Calculated properties

compound	system	method	remark	result
InGaZnO4 glass	reaction In-O + NH3 → In-NH2 + H-O of one molecule with one In-O bond, at one representative 2.19 Å In–O bond, attacked In coordinated by 6 O, leaving O by 4 In at 108°, 112° and 139° to that bond	transition-state theory on r²SCAN+rVV10	not checked against measurements; a learned potential made the glass; may be several orders of magnitude too high; the search is unsure in glasses with a metal; the attacked bond doesn't fully break; no tunnelling or back reaction	log10 rate coefficient (s⁻¹, molecule already at the bond, 25 °C) -4.1; decadic logarithm of the rate in s⁻¹, normalised per bond, with the dissolved molecules in equilibrium with 1 bar of gas at 25 °C -33.2
porous organosilica glass (SiCOH) with Me/Si = 2/3 (simulation cell: Si27C18O45H54)	reaction Si-CH3 + CH3OH → Si-OCH3 + CH4 of one molecule with one Si-CH3 bond, one bond selected for low ETS, r = 1.84 Å, θ(Si–C–X) = 111°/111°/112°, nearest neighbors of attacked Si: 3 O and 1 C, of leaving C: 3 H and 1 Si	transition-state theory on r²SCAN+rVV10	not checked against measurements; the glass is a bond-switching model; may be several orders of magnitude too high; no tunnelling or back reaction	log10 rate coefficient (s⁻¹, molecule already at the bond, 25 °C) -21.3; decadic logarithm of the rate in s⁻¹, normalised per bond, with the dissolved molecules in equilibrium with 1 bar of gas at 25 °C -21.4
Ta3N5 glass	reaction Ta-N + H2 → Ta-H + H-N of one molecule with one Ta-N bond, a single typical 2.18 Å bond between the attacked Ta (bound to 6 N) and the leaving N (bound to 3 Ta, angles to the bond 92° and 95°)	transition-state theory on r²SCAN+rVV10	not checked against measurements; a learned potential made the glass; may be several orders of magnitude too high; the search is unsure in glasses with a metal; includes the molecule's move from another atom, where it may react more easily; the attacked bond doesn't fully break; no tunnelling or back reaction	log10 rate coefficient (s⁻¹, molecule already at the bond, 25 °C) 4.1
O migration (inward) at NiAl(100) (Al termination)	10.6 at./nm² of adsorbed O (7 per simulation cell), surface-to-subsurface migration of the weakest-bound atom between its most stable sites, final depth up to 2.15 Å, others as surface spectators	r²SCAN+rVV10 + harmonic transition-state theory on rescaled rev-vdW-DF2 geometries and vibrations	not checked against measurements; the layer reconstructs the surface, and other reconstructions may be lower; metastable, as a structure with a displaced host atom lies lower; a whole plane shifted sideways, so it may depend on the slab's size; rough, as the saddle is mainly a motion of other atoms; the saddle leads to a state with a displaced host atom	log10 k (k in s⁻¹) at 200 °C -3.6; log10 k (k in s⁻¹) at 300 °C -0.7; log10 k (k in s⁻¹) at 400 °C 1.3
SnO2 glass	reaction Sn-O + H2 → Sn-H + H-O of one molecule with one Sn-O bond, single site chosen for a low-energy TS and product: bond length 1.93 Å, Sn under attack bound to 5 O, departing O bound to 2 Sn with a bond angle of 128°	transition-state theory on r²SCAN+rVV10	not checked against measurements; a learned potential made the glass; may be several orders of magnitude too high; the search is unsure in glasses with a metal; reducing the cations instead may be far more favourable; the attacked bond doesn't fully break; no tunnelling or back reaction	log10 rate coefficient (s⁻¹, molecule already at the bond, 25 °C) 10.5; decadic logarithm of the rate in s⁻¹, normalised per bond, with the dissolved molecules in equilibrium with 1 bar of gas at 25 °C -3.4
diffusion of O toward the bulk at the Co/Si-terminated CoSi2(110) surface	θ_O = 9.9 nm⁻² (8 atoms/cell), least-bound atom, IS: lowest subsurface minimum at depth ≤ 2.15 Å, FS: lowest minimum at depth 2.15–4.3 Å, rest of the adlayer still adsorbed	r²SCAN+rVV10 + harmonic transition-state theory on rescaled rev-vdW-DF2 geometries and vibrations	not checked against measurements; metastable, as a structure with a displaced host atom lies lower	log10 k (k in s⁻¹) at 200 °C -11.2; log10 k (k in s⁻¹) at 300 °C -6.9; log10 k (k in s⁻¹) at 400 °C -3.9
H diffusion into the stepped Rh(211) surface	1.4 H atoms per nm², from the lowest-energy adsorption site to the lowest-energy subsurface site at depth ≤ 2.15 Å, without tunneling	rev-vdW-DF2 + harmonic transition-state theory	this method missed its lab check	log10 k (k in s⁻¹) at 200 °C 3.0; log10 k (k in s⁻¹) at 300 °C 4.7; log10 k (k in s⁻¹) at 400 °C 5.9
outward diffusion of N at the Mo(111) surface	the most weakly bound atom of an adsorbed layer of 5.8 N atoms/nm² (3 per cell), with the others left on the surface, from its most stable site 2.15 to 4.3 Å deep to that up to 2.15 Å deep	rev-vdW-DF2 + harmonic transition-state theory	not checked against measurements	log10 k (k in s⁻¹) at 200 °C -0.4; log10 k (k in s⁻¹) at 300 °C 1.9; log10 k (k in s⁻¹) at 400 °C 3.6
BPSG with an atomic ratio B:P:Si = 3:2:14 (modeled as Si28B6P4O75)	reaction B-O + H2S → B-SH + H-O of one molecule with one B-O bond, at one 1.36 Å bond selected for low product energy, attacked B coordinated by 3 O, leaving O by 1 B and 1 Si, B–O–Si angle 149°	transition-state theory on r²SCAN+rVV10	not checked against measurements; the glass is a bond-switching model; may be several orders of magnitude too high; no tunnelling or back reaction	log10 rate coefficient (s⁻¹, molecule already at the bond, 25 °C) -16.6; decadic logarithm of the rate in s⁻¹, normalised per bond, with the dissolved molecules in equilibrium with 1 bar of gas at 25 °C -19.6
Si40O40N18C10H14 model of amorphous SiOCN with 11 at.% hydrogen	reaction Si-C + HCl → Si-Cl + H-C of one molecule with one Si-C bond, one Si–C site (2.03 Å) chosen for a low transition state, Si attacked and bonded to 1 O, 1 N and 2 C, C leaving and bonded to 4 Si at 99°, 115° and 116° to the bond	transition-state theory on r²SCAN+rVV10	not checked against measurements; the glass is a bond-switching model; may be several orders of magnitude too high; the highest of 2 saddles; no tunnelling or back reaction	log10 rate coefficient (s⁻¹, molecule already at the bond, 25 °C) -10.8; decadic logarithm of the rate in s⁻¹, normalised per bond, with the dissolved molecules in equilibrium with 1 bar of gas at 25 °C -10.8
outward diffusive transport of P at the mixed Si–Ti termination of Ti5Si3(0001)	P areal density 2.1 nm⁻², from the energetically preferred site 2.15–4.3 Å below the surface to that in the top 2.15 Å	BEEF-vdW + harmonic transition-state theory on rescaled rev-vdW-DF2 geometries and vibrations	not checked against measurements	log10 k (k in s⁻¹) at 200 °C -23.4; log10 k (k in s⁻¹) at 300 °C -17.1; log10 k (k in s⁻¹) at 400 °C -12.6
outward diffusive transport of O at the mixed Al–Ir termination of IrAl(110)	O overlayer of areal density 5.9 nm⁻² (3 atoms per cell), most weakly held atom rising from its optimal site 2.15 to 4.3 Å beneath the surface to its optimal site no more than 2.15 Å beneath it, remainder left adsorbed	BEEF-vdW + harmonic transition-state theory on rescaled rev-vdW-DF2 geometries and vibrations	not checked against measurements; a whole plane shifted sideways, so it may depend on the slab's size; the saddle leads to a state with another adatom moved	log10 k (k in s⁻¹) at 200 °C 6.6; log10 k (k in s⁻¹) at 300 °C 7.7; log10 k (k in s⁻¹) at 400 °C 8.5